r2SCAN meta-GGA predicts that ErCoGe in Pnma has an electric field gradient V_zz at Co of -5.69 ×10²¹ V/m², a quadrupole asymmetry parameter for cobalt of 0.71, an unsigned quadrupole coupling constant (QCC) of Co of 57.8 MHz, a highest-frequency Co NQR line of 11.7 MHz, an electric field gradient V_zz at Ge of -4.05 ×10²¹ V/m² and a quadrupole asymmetry parameter for germanium of 0.62.
r2SCAN meta-GGA gives SrPd₉Ge₃ in C2/m an electric field gradient V_zz at Sr of -1.18 ×10²¹ V/m², a quadrupole asymmetry parameter for strontium of 0.26, an unsigned quadrupole coupling constant (QCC) of Sr of 8.72 MHz and a highest-frequency Sr NQR line of 1.44 MHz.
r2SCAN meta-GGA predicts that FeAl₃Si₂ in I4cm has an electric field gradient V_zz at Fe of -0.26 ×10²¹ V/m², a quadrupole asymmetry parameter for iron of 0.00, an electric field gradient V_zz at Si of 1.32 ×10²¹ V/m² and a quadrupole asymmetry parameter for silicon of 0.64.
r2SCAN meta-GGA gives Ba₂GeS₃F₂ in Pnma an electric field gradient V_zz at Ba of 1.53 ×10²¹ V/m², a quadrupole asymmetry parameter for barium of 0.86, an unsigned quadrupole coupling constant (QCC) of Ba of 8.72 MHz, a highest-frequency Ba NQR line of 4.87 MHz, an electric field gradient V_zz at Ge of -10.0 ×10²¹ V/m² and a quadrupole asymmetry parameter for germanium of 0.27.